Calculated properties

| formula | space group | system | theory | remark | result |
|---|---|---|---|---|---|
| monoclinic Hf2 S8 Sn1 Zr1 | C2/m | freestanding sheet, 2-layer | rVV10 | - | hole effective mass (harmonic mean over directions) 0.372 m₀ |
| monoclinic Ga4 O8 Si1 | C2/m | (001) surface, 15.1 Å thick film | DFT-PBEsol | - | electron affinity 5.5 eV |
| iridium (Ir) | - | film, in (0001) orientation,, ca. 13 Å thick, outermost iridium exchanged for ruthenium | DFT-HSE06 | - | N(E) within ~0.2 eV of EF 0.895 states/eV per atom |
| monoclinic C4 Co1 Fe1 Mn2 | C2 | - | DFT-PBEsol | - | calculated electronic band gap 0.0 eV |
| tetragonal Fe1 Rh2 S4 | I4_1/amd | bromine incorporated on the sulfur sublattice, substitution level 1/16 | DFT-PBEsol | doubtful | N(E) within ~0.4 eV of EF 0.543 states/eV per atom; net magnetic moment of the simulation cell (spin only) 0.059 Bohr magnetons; maximum spin magnetic moment on a single atom 1.299 Bohr magnetons |
| tetragonal zinc aluminum telluride (ZnAl2Te4) | P-42m | nickel incorporated on the aluminum sublattice, substitution level 1/8 | vdW-DF2 | - | substitution energy E_sub 2.4 eV |
| monoclinic Br2 Pb3 S2 | C2/m | - | MS-PBEl | doubtful: it includes the strain energy of another functional's geometry | ΔEf -0.6 eV per atom |
| Mn3FeNi2 | P4/mmm | - | MEAM (force field) | without LO-TO splitting | ω_max(Γ) 301 cm^-1 |